Simulation summary

According to B3LYP-D4/C-PCM, the first transition state in the aqueous cleavage of the Si-O bond of Si(CH3)(OH)2-OSiH3 (a cluster model of a low-k organosilicate) by HO2⁻ (keeping its O-O bond) (3 further explicit waters, etchant at 1 mol/L, associative path; at this point: Si-O forms) has a Si-O distance (bond to the leaving group) of 1.692 Å, a magnitude of the imaginary frequency of 107 cm-1, a Si-O distance (forming bond) of 2.371 Å and an angle between the forming bond and the bond to the leaving group of 176 degrees.
According to B3LYP-D4/C-PCM, the first transition state in the aqueous cleavage of the Si-O bond of SiF3-OGe(OH)3 (a cluster model of SiGe's oxide) by HF with H3O⁺ (3 further explicit waters, etchant at 1 mol/L, its parts already together, associative path; at this point: Si-F forms and H transfer) has a Si-O distance (bond to the leaving group) of 1.597 Å, a magnitude of the imaginary frequency of 93 cm-1, a Si-F distance (forming bond) of 2.373 Å and an angle between the forming bond and the bond to the leaving group of 82 degrees.
According to B3LYP-D4/C-PCM, the second transition state in the aqueous cleavage of the Si-O bond of Si(OH)3-OSiH3 (a cluster model of SiO2) by HF (2 further explicit waters, etchant at 1 mol/L, associative path; at this point: H transfer) has a Si-O distance (bond to the leaving group) of 1.816 Å and a magnitude of the imaginary frequency of 417 cm-1.
At the B3LYP-D4/C-PCM level, the third transition state in the aqueous cleavage of the Si-O bond of Si(OSiH3)(OH)2-OSiH3 (a cluster model of SiO2) by water (helped by acetic acid) (3 further explicit waters, etchant at 1 mol/L, associative path; at this point: H transfer) shows a Si-O distance (bond to the leaving group) of 1.852 Å and a magnitude of the imaginary frequency of 542 cm-1.